Within EAM (force field), orthorhombic Co3Pt3Al2 (Fmmm) (remark: doubtful: it relaxed to a cell whose proportions differ from the given one's by over 8%) is found to have a volume of 13.5 Å³/atom.
A sheet of GeBi2Te4 (-1% biaxial strain in its plane) was studied in PBE (remark: doubtful), where its electron affinity equals 4.77 eV.
Within PBE, rhombohedral YCrO3 (R3c) is found to have an energy of formation of -2.78 eV/atom.
trigonal ReSeTe (P-3m1) was studied in rVV10, where its net moment equals 0.23 μB/atom.
orthorhombic GeSiO4 (Ima2) (at 3 GPa) was studied in r2SCAN, where its lattice constant a equals 5.451 Å, its lattice constant b equals 9.171 Å, its lattice constant c equals 7.513 Å, its density equals 2.913 g/cm³ and its mean distance to the nearest neighbour equals 1.643 Å.
rhombohedral Ta5W2C7 (R-3m) (ε_biax = +0.75% in the (0001) plane) was studied in r2SCAN, where its volume equals 11.0 Å³/atom.
rhombohedral CdZrO3 (R3c) (ε_biax = +0.5% in the (10-10) plane) was studied in MACE-MPA-0+D3(BJ) (machine-learned potential), where its volume equals 13.3 Å³/atom.
Within SevenNet-l3i5 (machine-learned potential), hexagonal Hf3P2S3 (P-62m) (uniaxially strained by +3.6% along [11-20]) is found to have a volume of 19.6 Å³/atom.